DFT results

With r2SCAN, we obtain for the (001) surface of BaBiO(BO₃) in No. 62 a specific surface energy of 0.41 J/m2.

Calculations on the (101) surface of K8Ag8Bi7GaCl40 in P-1 with r2SCAN yield a specific surface energy of 0.13 J/m2.

Calculations on Sc₃SbTe₂ (10-11) in No. 166 with PBEsol yield a specific surface energy of 0.92 J/m2.

Calculations on the (001) surface of NbTe3 in P21/m with r2SCAN+rVV10 yield a specific surface energy of 0.23 J/m2.